Computed values

When Pr3Si2S8Br (100) in C2/c is calculated with r²SCAN, the surface energy is 0.45 J/m2.

We ran r²SCAN+rVV10 on the (023) surface of InGa7N8 in Cm and found that its surface energy is 2.04 J/m2.

We ran r²SCAN+rVV10 on BaIrAs2 (131) in Cmcm and found that its surface energy is 0.88 J/m2.

We ran r²SCAN on CaTl2P2 (0001) in P63/mmc and found that its surface energy is 0.47 J/m2.

When the (113) surface of SnGe3 in P-4m2 is calculated with r²SCAN+rVV10, the surface energy is 1.00 J/m2.

When omega-phase Zr (10-10) is calculated with r²SCAN, the surface energy is 2.05 J/m2. Experiment gives Zr (α (hcp), P63/mmc) a mean surface energy of 1.9 J/m².

We ran r²SCAN+rVV10 on La5Sb4Br (010) in Immm and found that its surface energy is 0.65 J/m2.

We ran r²SCAN+U+rVV10 on TiV2O4 (11-2) in P-1 and found that its surface energy is 1.41 J/m2.

When Lu3SnC (310) in Pm-3m is calculated with r²SCAN+rVV10, the surface energy is 1.69 J/m2.

When ZrMoAl6 (112) in P4/mmm is calculated with r²SCAN+rVV10, the surface energy is 1.74 J/m2.

We ran r²SCAN+rVV10 on InAlN2 (11-20) in P3m1 and found that its surface energy is 1.69 J/m2.

When NiMo17N36 (01-15) in R3m is calculated with r²SCAN, the surface energy is 2.32 J/m2.

When MgZn4O5 (11-21) in P3m1 is calculated with r²SCAN (remark: may be polar), the surface energy is 1.36 J/m2.

We ran r²SCAN on CaAuCd (112) in Pnma and found that its surface energy is 0.80 J/m2.

When CsAsSe3 (021) in P21 is calculated with r²SCAN+rVV10, the surface energy is 0.30 J/m2.

When the (211) surface of LaGe in Pnma is calculated with r²SCAN (remark: perhaps lowered by a distortion), the surface energy is 0.85 J/m2.

We ran GGA-PBEsol on Sr5Tl3 (102) in I4/mcm and found that its surface energy is 0.50 J/m2.

When SiBr2Cl2 (111) in C2/c is calculated with r²SCAN+rVV10, the surface energy is 0.09 J/m2.

We ran r²SCAN+rVV10 on Sc2BiSe (11-28) in P63/mmc and found that its surface energy is 0.99 J/m2.

When the (331) surface of Co2AlGe in Fm-3m is calculated with r²SCAN, the surface energy is 1.82 J/m2.

We ran r²SCAN on ZrTi2N2 (01-15) in R-3m and found that its surface energy is 1.68 J/m2.

When Ti6BN3 (20-1) in P21/m is calculated with r²SCAN, the surface energy is 2.00 J/m2.

We ran r²SCAN on Nb4V2Si5 (101) in Ibam and found that its surface energy is 2.31 J/m2.

When Y5Sb3 (10-10) in P63/mcm is calculated with r²SCAN, the surface energy is 0.89 J/m2.